Simulation summary

| Formula | Symmetry | Method | Result |
|---|---|---|---|
| NbOF₃ | P4₂/mnm | r²SCAN+rVV10 shifted to the HSE06 gap | refractive index at long wavelengths 1.85; electronic permittivity 3.43; refractive index at 589 nm 1.90; birefringence at long wavelengths 0.430; birefringence at 589 nm 0.493; Abbe number 26 |
| C₁₃H₁₇ClN₂O | P1̄ | r²SCAN+rVV10 shifted to the HSE06 gap | refractive index at long wavelengths 1.70; electronic permittivity 2.90; refractive index at 589 nm 1.73; birefringence at long wavelengths 0.201; birefringence at 589 nm 0.227; Abbe number 32 |
| Ca₈P₅Br | I4̄ | r²SCAN shifted to the HSE06 gap | refractive index at long wavelengths 2.67; electronic permittivity 7.13; refractive index at 589 nm 3.04; birefringence at long wavelengths 0.030; birefringence at 589 nm 0.062; onset of direct absorption at 1 per μm 2.59 eV |
| KNpAs₂O₈ | C2/m | r²SCAN shifted to the HSE06 gap | refractive index at long wavelengths 1.79; electronic permittivity 3.20; refractive index at 589 nm 1.85; birefringence at long wavelengths 0.084; birefringence at 589 nm 0.090; Abbe number 15 |